DFT results

According to HSE03, NaLiLa<sub>2</sub>Ti<sub>4</sub>O<sub>12</sub> (I4/mmm, No. 139) has a theoretical bandgap of 3.25 eV.
According to PBEsol+D3(BJ), the (0001) surface of alpha-Ga2O3 (R-3c) (9.1 Å film) has a theoretical bandgap of 2.54 eV. Experiment gives bulk Ga2O3 (α, corundum, R-3c) a band gap of 5.1 eV.
At the HSE03 level, CuAu-ordered Ga2SbAs (P-4m2) shows a theoretical bandgap of 0.49 eV. In experiments on GaAs0.5Sb0.5 (alloy, F-43m), the band gap is 0.81 eV.
At the r2SCAN level, the (110) facet of zinc-blende SiGe (H-terminated 9.8 Å slab) shows a theoretical bandgap of 1.32 eV. When Si0.5Ge0.5 (alloy, amorphous) is measured, the optical gap is 1.45 eV (film, hydrogenated a-Si,Ge:H, about 50 at.% Ge, glow discharge, Tauc plot).